Relaxed structures from a DFT study of interstitial H at the Ga core of the Lomer edge dislocation in GaP (F-43m)

They can include metastable forms and reference structures, such as a clean host or a free molecule. Learned potentials proposed many of the starting structures, and made any amorphous part.

The defect in the dipole's cell (Ga280HP280, charge +2, net moment 1 μB), relaxed in r2SCAN:
561
Lattice="19.1433 -19.3605 -1.9294 19.1434 19.3605 1.9258 0 0 15.4207" pbc="T T T"
Ga 19.155 -17.301 -0.002
P 17.355 -15.866 -0.002
P 21.168 -15.915 -0.001
Ga 19.647 -11.767 0
Ga 23.479 -11.794 0.005
Ga 15.904 -11.671 0
Ga 12.142 -11.507 -0.001
P 21.583 -10.383 0.001
P 25.473 -10.438 0.005
P 10.204 -10.253 0
P 14.074 -10.262 0
P 17.812 -10.332 0
Ga 8.289 -6.415 -0.001
Ga 12.121 -6.42 -0.001
Ga 15.879 -6.316 0.001
Ga 19.607 -6.231 0
Ga 23.458 -6.208 -0.001
Ga 27.383 -6.123 -0.001
Ga 31.321 -6.124 -0.002
P 10.207 -5.166 0
P 6.459 -5.017 -0.002
P 13.959 -5.031 0.002
P 17.671 -4.854 0.003
P 21.477 -4.831 -0.001
P 25.361 -4.771 -0.002
P 33.343 -4.771 -0.003
P 29.352 -4.656 -0.002
Ga 8.993 -1.156 -0.014
Ga 11.422 -1.195 -0.018
Ga 15.197 -0.866 0.031
Ga 5.289 -0.793 0.004
Ga 1.444 -0.717 0.001
Ga 18.993 -0.731 0.002
Ga 22.855 -0.675 -0.001
Ga 35.857 -0.671 -0.003
Ga 26.793 -0.576 -0.002
Ga 31.914 -0.575 -0.003
P 13.094 0.428 0.077
P 18.779 -18.646 1.926
Ga 17.577 -14.507 1.926
Ga 21.388 -14.549 1.926
P 23.4 -13.199 1.927
P 19.536 -13.136 1.926
P 15.832 -12.994 1.927
Ga 10.204 -8.965 1.926
Ga 14.068 -8.972 1.926
Ga 17.823 -8.997 1.929
Ga 21.599 -8.997 1.929
Ga 25.48 -9.012 1.932
Ga 29.35 -9.026 1.926
P 8.268 -7.705 1.924
P 12.141 -7.708 1.925
P 15.944 -7.625 1.929
P 19.69 -7.593 1.929
P 23.527 -7.608 1.929
P 27.417 -7.561 1.926
Ga 10.205 -3.877 1.918
Ga 6.571 -3.703 1.92
Ga 13.843 -3.721 1.925
Ga 17.501 -3.509 1.936
Ga 21.304 -3.458 1.927
Ga 25.235 -3.373 1.926
Ga 33.473 -3.373 1.925
Ga 29.354 -3.223 1.925
P 8.454 -2.416 1.907
P 11.967 -2.429 1.917
P 4.904 -2.128 1.929
P 19.303 -2.074 1.931
P 23.157 -2.035 1.927
P 35.549 -2.033 1.925
P 27.159 -1.927 1.926
P 31.547 -1.927 1.925
Ga 7.826 1.842 1.922
Ga 12.579 1.867 1.936
Ga 3.861 2.015 1.926
Ga 16.558 2.01 1.929
Ga 20.405 2.058 1.926
Ga 24.182 2.118 1.926
Ga 34.519 2.119 1.924
Ga 27.699 2.577 1.925
Ga 30.997 2.575 1.925
P 10.199 2.988 1.92
P 5.968 3.339 1.929
P 14.447 3.335 1.936
P 18.388 3.445 1.928
P 22.2 3.496 1.926
P 25.758 3.775 1.925
P 32.939 3.773 1.925
P 29.349 4.123 1.925
Ga 12.14 7.424 1.927
Ga 8.243 7.454 1.945
Ga 16.065 7.564 1.931
Ga 19.905 7.596 1.928
Ga 23.647 7.692 1.926
Ga 27.409 7.855 1.926
P 10.201 8.887 1.927
P 14.062 8.904 1.925
P 17.965 8.975 1.928
P 21.74 9.032 1.926
P 25.478 9.101 1.926
Ga 19.957 13.139 1.926
Ga 23.682 13.057 1.925
Ga 16.102 13.152 1.926
P 18.083 14.532 1.926
P 21.894 14.521 1.926
P 15.531 -2.165 1.959
Ga 8.287 -6.419 3.85
P 10.205 -5.17 3.837
P 6.464 -5.012 3.849
Ga 8.99 -1.168 3.823
Ga 11.414 -1.171 3.824
Ga 5.307 -0.784 3.849
Ga 19.162 -17.3 3.853
P 17.361 -15.867 3.853
P 21.179 -15.917 3.853
Ga 19.652 -11.77 3.854
Ga 23.49 -11.801 3.853
Ga 15.905 -11.671 3.854
Ga 12.142 -11.507 3.854
P 25.489 -10.453 3.852
P 21.591 -10.389 3.853
P 10.204 -10.253 3.854
P 14.074 -10.261 3.854
P 17.816 -10.336 3.854
Ga 12.12 -6.424 3.85
Ga 15.873 -6.312 3.856
Ga 19.603 -6.23 3.857
Ga 23.453 -6.204 3.854
Ga 27.383 -6.123 3.853
Ga 31.321 -6.124 3.852
P 13.949 -5.023 3.854
P 17.666 -4.853 3.862
P 21.472 -4.828 3.855
P 25.359 -4.77 3.853
P 33.344 -4.771 3.853
P 29.352 -4.655 3.853
Ga 15.103 -0.785 3.853
Ga 1.455 -0.714 3.854
Ga 18.961 -0.718 3.853
Ga 22.841 -0.671 3.853
Ga 35.862 -0.67 3.852
Ga 26.788 -0.575 3.853
Ga 31.916 -0.574 3.852
P 7.415 0.523 3.852
P 12.989 0.522 3.851
P 3.508 0.671 3.855
P 16.904 0.667 3.856
P 20.777 0.713 3.854
P 24.661 0.787 3.854
P 34.04 0.787 3.852
P 28.228 1.298 3.852
P 30.468 1.295 3.852
Ga 10.204 4.472 3.85
Ga 6.145 4.724 3.857
Ga 14.263 4.728 3.863
Ga 18.166 4.814 3.856
Ga 21.977 4.855 3.854
Ga 25.658 5.095 3.853
Ga 33.038 5.093 3.853
Ga 29.348 5.368 3.853
P 8.241 5.978 3.852
P 12.166 5.975 3.853
P 16.153 6.161 3.856
P 20.018 6.225 3.854
P 23.721 6.369 3.854
P 27.416 6.574 3.853
P 31.28 6.574 3.852
Ga 14.07 10.339 3.854
Ga 17.957 10.365 3.855
Ga 21.733 10.37 3.855
Ga 25.484 10.392 3.852
P 16.024 11.747 3.854
P 23.612 11.743 3.853
P 12.139 11.799 3.854
P 19.865 11.772 3.854
Ga 18.261 15.906 3.854
Ga 22.078 15.876 3.854
P 20.261 17.295 3.854
P 8.467 -2.44 5.742
P 11.945 -2.442 5.742
P 18.783 -18.646 5.78
Ga 17.577 -14.507 5.78
Ga 21.389 -14.549 5.78
P 23.4 -13.199 5.779
P 19.537 -13.137 5.78
P 15.832 -12.994 5.781
Ga 10.202 -8.966 5.781
Ga 14.065 -8.971 5.781
Ga 17.821 -8.998 5.78
Ga 21.6 -8.999 5.778
Ga 25.48 -9.013 5.774
Ga 29.35 -9.026 5.778
P 8.27 -7.701 5.78
P 12.137 -7.706 5.78
P 15.942 -7.625 5.781
P 19.691 -7.597 5.779
P 23.527 -7.609 5.777
P 27.417 -7.561 5.779
Ga 10.204 -3.917 5.769
Ga 6.555 -3.715 5.784
Ga 13.854 -3.72 5.783
Ga 17.476 -3.489 5.78
Ga 21.294 -3.455 5.781
Ga 25.23 -3.372 5.78
Ga 33.475 -3.373 5.78
Ga 29.353 -3.223 5.78
P 4.913 -2.119 5.779
P 15.497 -2.124 5.779
P 19.288 -2.066 5.781
P 23.148 -2.033 5.781
P 35.553 -2.032 5.779
P 27.155 -1.927 5.78
P 31.548 -1.927 5.78
Ga 7.863 1.848 5.77
Ga 12.533 1.851 5.77
Ga 3.879 2.019 5.779
Ga 16.53 2.021 5.778
Ga 20.393 2.06 5.78
Ga 24.177 2.119 5.781
Ga 34.522 2.119 5.779
Ga 27.698 2.577 5.78
Ga 30.998 2.575 5.78
P 10.202 3 5.777
P 5.99 3.334 5.783
P 14.416 3.329 5.783
P 18.375 3.443 5.781
P 22.193 3.494 5.781
P 25.756 3.774 5.78
P 32.94 3.772 5.78
P 29.348 4.122 5.78
Ga 8.266 7.425 5.781
Ga 12.143 7.428 5.781
Ga 16.065 7.562 5.782
Ga 19.903 7.594 5.781
Ga 23.648 7.693 5.781
Ga 27.409 7.854 5.78
P 10.205 8.886 5.782
P 14.065 8.905 5.782
P 17.965 8.974 5.782
P 21.739 9.03 5.781
P 25.479 9.103 5.781
Ga 19.958 13.139 5.782
Ga 23.684 13.058 5.78
Ga 16.103 13.151 5.782
P 18.084 14.533 5.782
P 21.896 14.522 5.781
Ga 19.157 -17.301 7.709
P 17.357 -15.866 7.708
P 21.172 -15.916 7.707
Ga 19.647 -11.769 7.706
Ga 23.48 -11.795 7.701
Ga 15.903 -11.671 7.708
Ga 12.141 -11.507 7.708
P 21.583 -10.384 7.705
P 25.473 -10.438 7.699
P 10.203 -10.253 7.709
P 14.072 -10.261 7.708
P 17.812 -10.334 7.707
Ga 8.289 -6.421 7.71
Ga 12.118 -6.425 7.709
Ga 15.875 -6.315 7.707
Ga 19.604 -6.232 7.704
Ga 23.455 -6.208 7.705
Ga 27.382 -6.124 7.706
Ga 31.321 -6.124 7.707
P 10.205 -5.165 7.711
P 6.463 -5.014 7.712
P 13.949 -5.025 7.707
P 17.666 -4.853 7.699
P 21.473 -4.83 7.706
P 25.358 -4.771 7.706
P 33.344 -4.771 7.707
P 29.351 -4.656 7.707
Ga 8.884 -1.281 7.711
Ga 11.519 -1.287 7.712
Ga 5.306 -0.793 7.709
Ga 15.104 -0.794 7.704
Ga 1.459 -0.716 7.71
Ga 18.957 -0.72 7.708
Ga 22.839 -0.672 7.708
Ga 35.864 -0.67 7.707
Ga 26.787 -0.575 7.708
Ga 31.916 -0.575 7.707
P 7.448 0.525 7.708
P 12.955 0.522 7.709
P 3.517 0.674 7.709
P 16.895 0.669 7.705
P 20.773 0.713 7.708
P 24.659 0.786 7.708
P 34.042 0.786 7.706
P 28.228 1.297 7.707
P 30.468 1.295 7.707
Ga 10.204 4.472 7.705
Ga 6.146 4.725 7.707
Ga 14.262 4.729 7.7
Ga 18.165 4.813 7.707
Ga 21.977 4.855 7.708
Ga 25.658 5.095 7.707
Ga 33.038 5.093 7.707
Ga 29.348 5.367 7.707
P 8.242 5.978 7.71
P 12.165 5.975 7.709
P 16.153 6.161 7.708
P 20.017 6.225 7.708
P 23.721 6.369 7.708
P 27.416 6.574 7.707
P 31.28 6.573 7.707
Ga 14.07 10.339 7.709
Ga 17.957 10.365 7.708
Ga 21.734 10.37 7.708
Ga 25.486 10.393 7.707
P 16.024 11.747 7.71
P 23.613 11.745 7.708
P 12.139 11.798 7.709
P 19.866 11.772 7.708
Ga 18.265 15.907 7.709
Ga 22.081 15.875 7.708
P 20.268 17.298 7.708
P 18.77 -18.648 9.635
Ga 17.569 -14.507 9.635
Ga 21.371 -14.548 9.633
P 23.376 -13.186 9.629
P 19.525 -13.132 9.634
P 15.827 -12.992 9.635
Ga 10.203 -8.967 9.637
Ga 14.067 -8.973 9.635
Ga 17.823 -8.998 9.634
Ga 21.598 -8.999 9.633
Ga 25.48 -9.014 9.632
Ga 29.347 -9.025 9.633
P 8.269 -7.704 9.638
P 12.14 -7.707 9.636
P 15.944 -7.626 9.634
P 19.69 -7.594 9.633
P 23.527 -7.609 9.634
P 27.415 -7.561 9.634
Ga 6.559 -3.71 9.64
Ga 13.856 -3.728 9.634
Ga 17.501 -3.513 9.626
Ga 21.303 -3.46 9.633
Ga 25.233 -3.374 9.634
Ga 33.474 -3.373 9.635
Ga 29.354 -3.223 9.634
P 15.528 -2.161 9.605
P 4.908 -2.123 9.636
P 19.3 -2.074 9.63
P 23.155 -2.035 9.634
P 35.551 -2.033 9.634
P 27.158 -1.928 9.634
P 31.547 -1.928 9.634
Ga 7.841 1.843 9.649
Ga 12.563 1.867 9.635
Ga 3.867 2.016 9.64
Ga 16.552 2.01 9.635
Ga 20.402 2.057 9.636
Ga 24.181 2.118 9.636
Ga 34.52 2.119 9.634
Ga 27.699 2.577 9.635
Ga 30.998 2.575 9.635
P 10.199 2.997 9.646
P 5.977 3.335 9.632
P 14.438 3.331 9.625
P 18.384 3.443 9.634
P 22.198 3.495 9.635
P 25.757 3.775 9.635
P 32.939 3.773 9.634
P 29.349 4.123 9.635
Ga 12.14 7.424 9.636
Ga 8.244 7.453 9.618
Ga 16.065 7.564 9.632
Ga 19.904 7.595 9.634
Ga 23.648 7.693 9.634
Ga 27.409 7.854 9.635
P 10.201 8.887 9.636
P 14.062 8.903 9.638
P 17.965 8.975 9.636
P 21.739 9.031 9.635
P 25.479 9.103 9.635
Ga 19.958 13.138 9.636
Ga 23.681 13.055 9.637
Ga 16.103 13.151 9.636
P 18.085 14.533 9.636
P 21.896 14.522 9.635
Ga 10.204 -3.918 9.653
P 8.473 -2.431 9.687
P 11.949 -2.446 9.68
Ga 15.197 -0.865 11.537
P 13.093 0.431 11.491
Ga 10.123 4.546 11.494
Ga 14.267 4.728 11.53
P 8.19 6.022 11.546
Ga 19.132 -17.302 11.564
P 17.34 -15.864 11.563
P 21.125 -15.907 11.563
Ga 19.647 -11.769 11.563
Ga 23.479 -11.797 11.562
Ga 15.903 -11.671 11.564
Ga 12.142 -11.507 11.564
P 21.583 -10.384 11.562
P 25.475 -10.443 11.563
P 10.204 -10.252 11.565
P 14.073 -10.26 11.564
P 17.812 -10.333 11.563
Ga 8.286 -6.424 11.568
Ga 12.123 -6.428 11.568
Ga 15.88 -6.317 11.561
Ga 19.607 -6.233 11.562
Ga 23.457 -6.208 11.562
Ga 27.382 -6.124 11.562
Ga 31.32 -6.124 11.562
P 10.206 -5.178 11.579
P 6.463 -5.015 11.568
P 13.955 -5.029 11.563
P 17.67 -4.854 11.56
P 21.476 -4.831 11.562
P 25.36 -4.771 11.562
P 33.343 -4.771 11.562
P 29.352 -4.656 11.562
Ga 11.424 -1.188 11.611
Ga 8.993 -1.148 11.605
Ga 5.288 -0.791 11.567
Ga 1.445 -0.717 11.565
Ga 18.992 -0.732 11.561
Ga 22.854 -0.676 11.562
Ga 35.857 -0.671 11.562
Ga 26.792 -0.577 11.562
Ga 31.914 -0.575 11.562
P 7.383 0.518 11.565
P 3.491 0.668 11.564
P 16.945 0.651 11.553
P 20.798 0.709 11.561
P 24.67 0.785 11.562
P 34.036 0.786 11.561
P 28.23 1.298 11.562
P 30.469 1.295 11.562
Ga 6.105 4.731 11.552
Ga 18.173 4.814 11.557
Ga 21.981 4.855 11.562
Ga 25.659 5.095 11.562
Ga 33.035 5.093 11.562
Ga 29.347 5.368 11.562
P 12.151 5.965 11.572
P 16.154 6.165 11.561
P 20.021 6.228 11.562
P 23.723 6.371 11.562
P 27.416 6.576 11.562
P 31.278 6.575 11.562
Ga 14.069 10.339 11.564
Ga 17.956 10.364 11.564
Ga 21.732 10.368 11.563
Ga 25.485 10.392 11.563
P 16.024 11.747 11.564
P 23.612 11.742 11.564
P 12.138 11.798 11.564
P 19.865 11.771 11.564
Ga 18.263 15.906 11.563
Ga 22.078 15.872 11.563
P 20.265 17.296 11.562
P 18.769 -18.648 13.492
Ga 17.569 -14.507 13.491
Ga 21.37 -14.547 13.493
P 23.374 -13.183 13.496
P 19.524 -13.131 13.493
P 15.827 -12.991 13.492
Ga 10.204 -8.966 13.493
Ga 14.069 -8.973 13.493
Ga 17.823 -8.997 13.491
Ga 21.599 -8.999 13.492
Ga 25.479 -9.013 13.493
Ga 29.347 -9.025 13.492
P 8.268 -7.706 13.496
P 12.142 -7.709 13.495
P 15.944 -7.625 13.492
P 19.691 -7.594 13.492
P 23.527 -7.609 13.491
P 27.416 -7.56 13.491
Ga 10.206 -3.889 13.497
Ga 6.568 -3.705 13.495
Ga 13.859 -3.732 13.494
Ga 17.504 -3.511 13.492
Ga 21.308 -3.461 13.491
Ga 25.236 -3.375 13.491
Ga 33.473 -3.373 13.49
Ga 29.354 -3.223 13.49
P 11.977 -2.45 13.501
P 8.457 -2.426 13.5
P 15.535 -2.162 13.493
P 4.904 -2.128 13.494
P 19.308 -2.076 13.492
P 23.16 -2.036 13.491
P 35.548 -2.033 13.49
P 27.16 -1.928 13.49
P 31.546 -1.928 13.49
Ga 13.305 1.515 13.496
Ga 7.625 1.859 13.497
Ga 3.798 2.018 13.494
Ga 16.677 1.989 13.493
Ga 20.442 2.051 13.491
Ga 24.195 2.117 13.491
Ga 34.51 2.118 13.489
H 10.745 2.24 13.493
Ga 27.703 2.577 13.49
Ga 30.996 2.575 13.49
P 9.716 3.227 13.494
P 5.846 3.372 13.493
P 14.6 3.388 13.492
P 18.45 3.458 13.492
P 22.222 3.499 13.491
P 25.765 3.777 13.49
P 32.934 3.774 13.49
P 29.35 4.124 13.49
Ga 8.249 7.449 13.493
Ga 12.136 7.428 13.493
Ga 16.061 7.563 13.491
Ga 19.903 7.594 13.491
Ga 23.648 7.693 13.491
Ga 27.409 7.855 13.491
P 10.2 8.889 13.492
P 14.06 8.904 13.492
P 17.963 8.973 13.491
P 21.738 9.03 13.491
P 25.478 9.103 13.491
Ga 19.957 13.138 13.491
Ga 23.682 13.056 13.49
Ga 16.102 13.152 13.492
P 18.084 14.533 13.491
P 21.895 14.521 13.492
P 7.383 0.515 15.423
P 16.945 0.65 15.43
P 3.49 0.666 15.423
P 20.799 0.71 15.422
P 24.671 0.786 15.42
P 34.035 0.786 15.418
P 28.23 1.298 15.418
P 30.469 1.295 15.418
Ga 6.102 4.734 15.433
Ga 18.174 4.815 15.426
Ga 21.982 4.855 15.42
Ga 25.659 5.096 15.419
Ga 33.035 5.093 15.418
Ga 29.347 5.368 15.418
P 8.19 6.02 15.44
P 12.152 5.964 15.413
P 16.156 6.167 15.422
P 20.022 6.229 15.421
P 23.723 6.371 15.419
P 27.416 6.576 15.418
P 31.279 6.575 15.418
Ga 14.069 10.34 15.42
Ga 17.956 10.364 15.419
Ga 21.732 10.369 15.418
Ga 25.484 10.391 15.42
P 16.024 11.747 15.419
P 23.611 11.742 15.418
P 12.138 11.798 15.42
P 19.864 11.771 15.419
Ga 18.261 15.907 15.419
Ga 22.077 15.876 15.42
P 20.261 17.295 15.419
Ga 10.124 4.541 15.498
Ga 14.27 4.731 15.454
